DFT results

Task: estimate the r²SCAN result for C-substituted BAs (F-43m, B-site dopant fraction 6.25%, dopant concentration 2.3×10²¹ cm⁻³) (ordered doping, neutral -43m-symmetry centers, lattice parameters constrained to those of the undoped r2SCAN crystal) (remark: not checked against measurements).
Answer: mean nearest-neighbor distance of C 2.071 Å, displacement of C from the lattice site 0.00 Å and mean nearest-neighbor distance of the replaced atom in the undoped host 2.072 Å